- SnSi₂ (P2/m, no. 10), V_Si (q = 0) center (site 4 of 4), 24-atom host supercell, Si-rich regime: PET-MAD-S 1.6 (machine-learned potential) formation enthalpy 1.49 eV
- NbTi₂Te₆ (C2/m, no. 12): r²SCAN+rVV10 lattice parameter along the a axis 17.60 Å, unit-cell parameter b 3.733 Å, c-axis lattice parameter 8.180 Å, crystal density 6.289 g/cc, average distance from each atom to its closest neighbor 2.768 Å, ∠(a, c) of the conventional cell 110.4 deg